Relaxed structures from a DFT study of S on N's site next to interstitial H in BN (F-43m)

They can include metastable forms, forms that only their symmetry keeps from distorting, and reference structures, such as a clean host or a free molecule. Many lattices were held, and may come from another functional. Learned potentials proposed many of the starting structures, and made any amorphous part.

A supercell with the defect (108 B, 1 H, 107 N and 1 S atoms), relaxed in r2SCAN:
217
Lattice="0 10.8294 0 -10.8294 0 0 0 0 10.8294" pbc="T T T"
B -7.202 0.003 0.003
B -3.611 0.001 0.001
B -9.021 1.823 0.003
B -5.41 1.809 0.001
B -1.828 1.831 0.006
B -7.215 3.614 0.001
B -3.615 3.614 0.001
B -0.003 3.614 0.005
B -9.023 5.413 0.001
B -5.411 5.409 0.001
B -1.811 5.408 0.003
B -7.193 7.196 0.006
B -3.616 7.213 0.003
B -0.007 7.204 0.015
B -5.411 9.021 0.005
B -1.82 9.017 0.015
B -0.108 0.116 0.115
B -8.909 8.916 0.115
N -9.933 0.939 0.939
N -6.313 0.905 0.905
N -2.716 0.909 0.909
N -8.12 2.711 0.905
N -4.514 2.709 0.905
N -0.908 2.717 0.911
N -9.926 4.512 0.905
N -6.315 4.51 0.905
N -2.712 4.51 0.907
N -8.115 6.308 0.909
N -4.514 6.313 0.907
N -0.904 6.305 0.914
N -9.913 8.091 0.943
N -6.307 8.117 0.911
N -2.72 8.12 0.914
N -8.086 9.921 0.939
N -4.513 9.928 0.905
N -0.934 9.94 0.943
B -9.021 0.003 1.822
B -5.41 0.002 1.808
B -1.828 0.007 1.831
B -7.217 1.807 1.807
B -3.614 1.809 1.808
B -0.003 1.831 1.831
B -9.023 3.614 1.808
B -5.414 3.61 1.806
B -1.809 3.614 1.81
B -7.215 5.41 1.808
B -3.611 5.413 1.807
B -0.002 5.408 1.811
B -9.018 7.196 1.831
B -5.41 7.215 1.81
B -1.809 7.216 1.809
B -7.193 9.021 1.831
B -3.616 9.022 1.811
B 0 9.024 1.824
N -8.12 0.905 2.711
N -4.514 0.905 2.709
N -0.908 0.911 2.717
N -9.927 2.718 2.718
N -6.317 2.708 2.707
N -2.711 2.71 2.709
N -8.119 4.51 2.709
N -4.513 4.511 2.708
N -0.904 4.51 2.71
N -9.924 6.305 2.717
N -6.315 6.314 2.709
N -2.71 6.315 2.709
N -8.113 8.117 2.717
N -4.515 8.12 2.71
N -0.904 8.12 2.711
N -9.925 9.929 2.712
N -6.307 9.927 2.718
N -2.719 9.929 2.717
B -7.216 0.002 3.614
B -3.615 0.002 3.613
B -0.003 0.005 3.613
B -9.023 1.809 3.614
B -5.414 1.807 3.61
B -1.809 1.81 3.613
B -7.217 3.61 3.61
B -3.611 3.611 3.611
B -0.001 3.614 3.613
B -9.022 5.409 3.613
B -5.413 5.413 3.611
B -1.806 5.412 3.609
B -7.214 7.215 3.613
B -3.612 7.218 3.609
B 0 7.214 3.612
B -9.019 9.021 3.613
B -5.411 9.024 3.613
B -1.81 9.025 3.612
N -9.926 0.905 4.511
N -6.315 0.905 4.51
N -2.712 0.907 4.51
N -8.119 2.709 4.51
N -4.513 2.709 4.511
N -0.904 2.71 4.51
N -9.926 4.508 4.508
N -6.316 4.511 4.511
N -2.709 4.511 4.511
N -8.117 6.313 4.51
N -4.513 6.315 4.511
N -0.904 6.309 4.504
N -9.921 8.12 4.506
N -6.314 8.12 4.51
N -2.716 8.12 4.504
N -8.119 9.928 4.511
N -4.516 9.928 4.508
N -0.905 9.933 4.506
B -9.024 0.001 5.413
B -5.411 0.002 5.409
B -1.811 0.004 5.408
B -7.216 1.809 5.41
B -3.611 1.808 5.413
B -0.002 1.811 5.408
B -9.022 3.614 5.409
B -5.413 3.611 5.413
B -1.806 3.609 5.411
B -10.828 5.406 5.406
B -7.217 5.413 5.413
B -3.609 5.415 5.414
B -9.021 7.213 5.408
B -5.415 7.218 5.411
B -1.808 7.216 5.397
B -7.213 9.022 5.408
B -3.618 9.026 5.406
B -0.004 9.021 5.399
N -8.115 0.909 6.308
N -4.514 0.907 6.313
N -0.905 0.914 6.304
N -9.924 2.717 6.305
N -6.315 2.71 6.313
N -2.71 2.709 6.314
N -8.117 4.51 6.313
N -4.513 4.511 6.315
N -0.904 4.504 6.308
N -9.922 6.295 6.295
N -6.316 6.315 6.314
N -2.71 6.314 6.314
N -8.11 8.12 6.304
N -4.521 8.12 6.308
N -0.908 8.116 6.253
N -9.927 9.927 6.315
N -6.307 9.929 6.305
N -2.73 9.932 6.295
B -7.193 0.007 7.196
B -3.616 0.004 7.212
B -0.007 0.016 7.203
B -9.018 1.831 7.196
B -5.411 1.81 7.215
B -1.809 1.809 7.215
B -7.214 3.614 7.215
B -3.612 3.609 7.218
B 0 3.612 7.214
B -9.02 5.408 7.212
B -5.415 5.412 7.218
B -1.808 5.397 7.216
B -10.827 7.194 7.193
B -7.215 7.216 7.215
B -3.627 7.216 7.216
B -9.009 9.017 7.203
B -5.412 9.025 7.214
B -1.831 9.027 7.193
N -9.913 0.944 8.091
N -6.307 0.912 8.116
N -2.72 0.915 8.12
N -8.113 2.717 8.116
N -4.515 2.71 8.12
N -0.904 2.711 8.12
N -9.921 4.506 8.12
N -6.314 4.51 8.12
N -2.716 4.504 8.12
N -8.11 6.305 8.12
N -4.52 6.309 8.12
N -0.908 6.254 8.116
N -9.857 8.07 8.071
N -6.313 8.12 8.12
N -2.771 8.116 8.116
H -0.937 8.087 8.086
N -8.081 9.94 8.091
N -4.519 9.933 8.12
N -0.954 9.996 8.071
B -0.281 8.743 8.743
B -8.909 0.115 8.916
B -5.411 0.005 9.021
B -1.821 0.016 9.017
B -7.193 1.831 9.021
B -3.616 1.811 9.022
B 0 1.824 9.024
B -9.019 3.614 9.021
B -5.411 3.614 9.023
B -1.81 3.612 9.024
B -7.213 5.408 9.022
B -3.618 5.407 9.025
B -0.003 5.399 9.02
B -9.009 7.204 9.017
B -5.412 7.214 9.024
B -1.83 7.194 9.026
B -7.2 9.024 9.024
B -3.625 9.021 9.02
N -8.086 0.939 9.921
N -4.513 0.905 9.928
N -0.934 0.944 9.94
N -9.925 2.712 9.929
N -6.307 2.718 9.927
N -2.719 2.717 9.929
N -8.119 4.512 9.928
N -4.516 4.509 9.928
N -0.905 4.506 9.932
N -9.927 6.315 9.927
N -6.307 6.305 9.929
N -2.729 6.295 9.932
N -8.081 8.091 9.94
N -4.519 8.12 9.932
S -9.953 9.901 9.901
N -6.312 9.929 9.929
N -2.71 9.927 9.927
N -0.954 8.071 9.996
